First-principles data

Task: estimate the r²SCAN result for a (100) film of SnScSr (thickness: approx. 7 Å, indexing: ordered cell).
Answer: work function 3.22 eV